DFT results

Crystal	Space group	System	Method	Remark	Result
Mg at the Σ11 (113)[1-10] STGB in fcc Ir	-	substitutional solute on the Ir site, 8.16 atoms nm⁻²	PBEsol + Landauer transport	the same calculation in r2SCAN missed its lab check on pure metals' clean boundaries; may not be converged	added area-specific resistance vs. the undoped boundary 0.627 fΩ m²; Sharvin-corrected specific resistance 0.905 fΩ m²; mean probability of electron backscattering at the interface 64.9 %; Landauer conductance per unit area 0.7175 ×10¹⁵ S/m²
clean W(110) surface	-	reaction [C11H19O2]* + HfCl4 → Cl* + [C11H19O2]HfCl3* at a full inhibitor layer of 2,2,6,6-tetramethyl-3,5-heptanedione (enol) (bound by Hthd → C11H19O2* + ½ H2; 1.3 per nm²), 1.48 nm² slab cell, gas phase at 10 Pa	transition-state theory on rev-vdW-DF2//r²SCAN+rVV10	not checked against measurements; from a constrained structure, not a true saddle; the top may be a constrained point on the way into the layer; with estimated vibrations	log10 of the surface reaction rate constant relative to the adsorbed state, k in s⁻¹, T = 250 °C 3.6
tetragonal BaTiO3	P4mm, #99	point defect N_O, 2c site, 2-fold coordinated by titanium, average site–Ti distance 1.99 Å	r²SCAN with HSE06 band edges	the perfect host is probably unstable at 0 K; an unsure finite-size correction; the host's gap is unsure; this method missed its lab check	charge-state transition level (4+/5+) referenced to the VBM 0.48 eV; charge-state transition level (4+/5+) under the CBM 2.83 eV
amorphous InGaZnO4 cooled from the melt at 270 K/ps	-	Ga atom (neighbours O at 1.82, 1.85 and 1.88 Å; H at 1.57 Å; nearest metal Ga at 2.98 Å; 1.57 Å from the defect) at interstitial H (charge -1; as H on metal; nearest metals Ga at 1.6 Å, Ga at 2.3 Å, In at 2.5 Å, Ga at 3.0 Å and Ga at 3.2 Å)	r²SCAN ΔSCF	not checked against measurements; a learned potential made the glass; usually not the lowest form at this charge; without the cell's charged background, about 0.2 eV higher per unit of positive charge	gallium 2p core-level binding energy minus its mean value in the film without defects -0.12 eV
HfO2 on InGaZnO4 (both amorphous)	-	Zn atom (bonded to 4 O at 1.85 to 2.10 Å; 2.1 Å from the defect's centre; 1.4 Å into the amorphous HfO2 from the interface) at an O vacancy with added 2 F (charge 0; 0.8 Å into the amorphous HfO2 from the interface) in a stack	r²SCAN ΔSCF on HSE06 geometries	atoms' shifts narrowly missed their lab check; one small model of the interface; includes a wider rearrangement of the stack; atoms move off their sites; the band offset between the layers probably has the wrong sign	core-level shift (CLS) of Zn 2p from its mean binding energy inside the pristine (defect-free) amorphous InGaZnO4 -0.34 eV
CH2CH2I(ads) → CH2CHI(ads) + H(ads) on the Mo(110) surface	-	-	r²SCAN+rVV10//rev-vdW-DF2	the same calculation in rev-vdW-DF2 missed its lab check; the path may rise further; only an estimate, as no saddle converged; a reactant or product has no intact minimum	forward activation barrier from the adsorbed reactant 0.13 eV
(101)-oriented alpha-cristobalite SiO2 with 4.9 Q3 Si-OH surface sites per nm²	-	band of the Si-O stretch of OH bonded to Si (mixed with the motion of the slab's own bonds; 2 modes per cell) at the reacting site after the step O-H* + HfBr4 → O-HfBr3* + HBr, computational cell 1.6 nm² in area	rev-vdW-DF2	such values missed their lab check in r2SCAN+rVV10; the product may have lower forms	ω_harm (intensity-weighted mean) 924 1/cm
the reaction SiClN(CH3)2* → SiN(CH3)2* + Cl* on Si-terminated TaSi2(10-12)	-	-	RPBE//rev-vdW-DF2	-	forward activation barrier from the adsorbed reactant 0.56 eV